Simulation summary

compound & space group & system & theory & remark & result \\
\hline
polar Pca2₁ HfO$_{2}$ with cation-site fractions of 3.12% Sc and 3.12% Ta & - & stress-free, one quasi-random Hf30ScTaO64 cell, lowest unconstrained path found for polarization reversal in 32 formula units & PBEsol & not checked against measurements & ferroelectric switching barrier 57.7 meV per formula unit \\
H interstitial in amorphous Ga-Zn-O (Ga:Zn = 1:5) & - & 150-atom sample no. 6 & DD-PBE0 + transition-state theory with r2SCAN prefactors & a learned potential made the glass; the activation energy is too high, to judge by measurements & activation energy of the defect's diffusivity at charge +1, 100 to 400 °C 1.41 eV; log10 of the Arrhenius prefactor of the diffusivity in cm²/s for charge +1 between 100 and 400 °C -1.6 \\
cubic HfRh$_{3}$ & Pm-3m, no. 221 & - & TASK & not checked against measurements & Sharvin conductance per unit area through the (001) plane 1.00 ×10¹⁵ S/m²; Sharvin conductance per unit area through the (110) plane 1.03 ×10¹⁵ S/m²; Sharvin conductance per unit area through the (111) plane 1.06 ×10¹⁵ S/m²; ⟨G/A⟩ in the ballistic limit, averaged over all plane normals 1.03 ×10¹⁵ S/m² \\
an extra In atom in amorphous SiOCN with 11% H & - & charge +1, Fermi level at mid-gap, mean over cells' lowest sites & r2SCAN & not checked against measurements; the glass is a bond-switching model & E$_{sol}$ (ref. bulk In) 0.85 eV; E$_{sol}$ (ref. free In atom) -1.55 eV \\
bare (110) face of tungsten & - & reaction [C2H5O]* + HfCp2Me2 → Me* + [C2H5O]Hf(C5H5)2Me (HfCp2Me2 = bis(cyclopentadienyl)dimethylhafnium) at a full inhibitor layer of ethanol (bound by EtOH → C2H5O* + ½ H2; 6.7 per nm²), 1.48 nm² cell, gas at 10 Pa & transition-state theory on optB88-vdW//r2SCAN+rVV10 & not checked against measurements; the separated products may be too high; with estimated vibrations & log10 of the desorption rate constant of the gaseous product in s⁻¹ at 250 °C 12.6 \\
amorphous In-Zn oxide (In:Zn = 1:1) & - & O atom (bonded to 2 In and 2 Zn; to 3 In and 1 Zn without the defect; 2.35 Å from the defect) at an O vacancy holding two H (charge +2; as one H on metal and a hydroxyl; the missing O was bonded to 2 In and 1 Zn; nearest metals Zn at 1.9 Å, In at 2.0 Å, In at 2.3 Å, In at 3.2 Å and In at 3.4 Å) & r2SCAN & not checked against measurements; a learned potential made the glass; without the cell's charged background, about 0.2 eV higher per unit of positive charge; with the core hole its sign may differ & O 1s binding energy shift without final-state effects, relative to the O average in the defect-free film 0.06 eV; O 1s BE shift (initial state only, same atom, defective minus pristine) 0.09 eV \\
hydroxylated monoclinic HfO$_{2}$(-111) surface (2.3 terminal OH/nm², 2.3 bridging OH/nm²) & - & surface Hf atom (bonded to 6 O, and to 2 O of the adsorbate; 1.6 Å below the adsorbate-free surface's top heavy atom) beside the adsorbed product of the step O-Hf(NEtMe)3* + O3 → O-Hf(NEtMe)2(NMeCHMe-OOOH)* (earlier: Hf(NEtMe)4 binds at O-H and loses NEtMe as HNEtMe), coverage 0.76 per nm² & r2SCAN ΔSCF on r2SCAN+rVV10 geometries & its lab check passed, but had no case like this; the product may have lower forms; less sure for a transition metal in a compound & Hf 4f7/2 CLS relative to the substrate component 0.28 eV; Hf 4f7/2 BE shift from the substrate line (initial-state part only) 0.23 eV; Hf 4f7/2 core-level shift from the substrate line (final-state part only) 0.05 eV \\
reaction N(CH3)2* → CH3NCH2* + H* on Si-terminated tetragonal MoSi2(112) precovered with 1.6 N(CH3)2 per nm² & - & 1.24 nm² cell & optB88-vdW//rev-vdW-DF2 & not checked against measurements & reaction energy for separately adsorbed reactants and products 0.33 eV \\
gas-phase dissociative electron attachment e⁻ + ZrCpMe → ZrMe⁻ + Cp & - & - & ωB97M-V//ωB97X-D3(BJ) & not checked against measurements & thermodynamic threshold energy at 0 K 3.87 eV \\
amorphous hydrogenated silicon nitride (SiN:H) with 20 atomic percent hydrogen (simulation cell Si$_{44}$N$_{62}$H$_{26}$) & - & reaction Si-H + HF → Si-F + H2 of one molecule with one Si-H bond, at one 1.47 Å bond picked as typical, with the attacked Si bonded to H at 1.47, N at 1.72, N at 1.75 and N at 1.85 Å, and the leaving H to 1 Si & r2SCAN+rVV10 & barely checked against measurements; the glass is a bond-switching model; probably about 0.2 eV too low, to judge by coupled cluster on molecules & energy of the activated complex relative to the free gas and the bare glass 1.20 eV \\
surface reaction CH$_{3}$CHC(ads) → CH$_{2}$CHC(ads) + H(ads) on the Mo/N-terminated (001) plane of β-Mo$_{2}$N & - & - & harmonic transition-state theory on rev-vdW-DF2 & this method missed its lab check on barriers; the program warned about an electronic state & log10 of the reverse reaction rate per site in s⁻¹ at unit coverages and 300 °C 5.3 \\
N DB with three Ga back bonds near the SiO$_{2}$/GaN interfaces on the polar faces & - & 0.8 Å into the GaN from interface 2, the N face, (000-1), of GaN against SiO2, total charge 0, reaction: N• + H2 → N-H + H & HISS & one path at one site in one model; the reactants have a lower arrangement; not checked against measurements & energy change from the isolated neutral dangling bond and gaseous H$_{2}$ to the initial state 0.58 eV \\
layered hexagonal phase of GaN with an yttrium cation fraction of 50%, constrained to stay flat & - & stress-free, one quasi-random Ga24Y24N48 cell & r2SCAN+rVV10 & - & cell volume normalized per cation site 28.09 Å^3; c/a ratio 1.322 \\
Nb & Im-3m & Mg on Nb's site & PBEsol & this method missed its lab check & relaxation volume 1.7 Å^3 \\
gas-phase reaction Ba(MeCp)2 → Ba(MeCp) + MeCp & - & - & r2SCAN-D4//PBE0-D3(BJ) & not checked against measurements & bond dissociation energy at 298 K (as an enthalpy) 344.5 kJ/mol \\
gaseous MoHF4 & - & name: tetrafluorohydridomolybdenum & ωB97M-V//ωB97X-D3(BJ) & - & Mo 4d character of the excess-electron orbital in the relaxed anion 76 %; F 2p character of the excess-electron orbital in the relaxed anion 20 %; fraction of the relaxed anion's excess-electron orbital outside the occupied free-atom shells 4 %; rms radius of the added electron's orbital at the anion equilibrium geometry 1.2 Å \\